Calculations on the band of the Si-O stretch of OH bonded to Si (mixed with the motion of the slab's own bonds; the lower in wavenumber of 2 such; 3 modes per cell) at the reacting site after the step O-SiMe3* + MoO2Cl2 → O-MoO2Cl* + SiMe3Cl (earlier: SiMe3(NMe2) binds at O-H and loses NMe2 as HNMe2) on α-cristobalite SiO<sub>2</sub>(101) slab bearing 4.9 single silanols (≡Si-OH) per square nanometer of surface (1.6 nm² cell) with r2SCAN+rVV10 (remark: such values missed their lab check in r2SCAN+rVV10; the product may have lower forms) yield a lower end of the band's harmonic frequency range of 900 cm^-1, a max. harmonic freq. in the band of 939 cm^-1, a harmonic frequency (E ⊥ surface) of 920 cm^-1 and a harmonic vibrational frequency (E ∥ surface) of 927 cm^-1.